Calculated properties

crystal & space group & method & result \\
\hline
K2U3O8(TeO3)2 & P-1 & DFT-r2SCAN & main component Vzz of the EFG tensor at K -0.59 ×10²¹ V/m²; (Vxx − Vyy)/Vzz at the K site 0.66; K NQCC (absolute value) 0.855 MHz; K NQR frequency ν_NQR (highest line) 0.457 MHz; main component Vzz of the EFG tensor at Te -49.8 ×10²¹ V/m²; (Vxx − Vyy)/Vzz at the Te site 0.25 \\
LiSn3I8 & R-3m & r2SCAN+rVV10 & unscreened free-carrier plasma energy ħω_p 1.24 eV; lowest unscreened intraband plasma energy over electric-field directions 1.18 eV; lowest bulk plasmon energy 0.65 eV; spectral width of the transmission window above the plasmon 0.51 eV; fraction of incident sunlight absorbed by an opaque specimen 78 %; visible transmittance T_vis at a film thickness of 10 nm 78 % \\